DFT results

SevenNet-0 (machine-learned potential) run on tetragonal PbCdNa₂O₄ [No. 121] finished: average volume per atom = 17.4 Å³ per atom
GGA-PBEsol run on cubic PtMgZnSb [No. 216], on the lattice of LiMgPtSb finished: electronic density of states near the Fermi level (within about 0.2 eV) = 0.447 states/eV per atom, average v_F = 7.592 10⁵ m/s